First-principles data

| Formula | Symmetry | Method | Result |
|---|---|---|---|
| Cu₆TaNbSe₈ | No. 216 | r²SCAN | incompressibility 38 GPa |
| LiSrBO₃ | No. 14 | r²SCAN | electron DOS mass m_de 0.56 m_e; effective density of states in the conduction band at 300 K 1.1e+19 cm⁻³; energy offset of the second conduction band from the first 0.99 eV; effective mass of holes 3.5 m_e; density of states effective mass of holes 4.4 m_e; effective valence band density of states (300 K) 2.3e+20 cm⁻³ |